DFT results

Formula & Space group & System & Method & Remark & Result \\
\hline
TiAl & P4/mmm & free-standing 2.31 nm thick (111) film, indices of the four-atom cell, 10 atomic layers, 300 K, current along [1-10] & PBEsol on rescaled r²SCAN geometries & not checked against measurements; a lower magnetic state may have been missed; functionals differ widely on its moments & conductance per unit width in the ballistic limit (Fermi energy shifted by -0.2 eV) 18.7 G₀/nm; conductance per unit width in the ballistic limit (Fermi energy shifted by -0.1 eV) 18.0 G₀/nm; conductance per unit width in the ballistic limit (Fermi energy shifted by +0.1 eV) 17.5 G₀/nm; conductance per unit width in the ballistic limit (Fermi energy shifted by +0.2 eV) 15.6 G₀/nm \\
Si(100)-(2×1):H with one H bonded to each Si of every dimer & - & band of the Mo-O stretch of O bonded to Mo (one mode per cell) at the reacting site after the step Si-H* + MoOCl4 → Si-MoOCl3* + HCl, computational cell 1.2 nm² in area & r²SCAN+rVV10 & the product may have lower forms & d_avg of the bonds involved in the stretching mode 1.666 angstrom; bond-parallel Cartesian force constant k∥ between the two bonded atoms 51.8 eV/Å² \\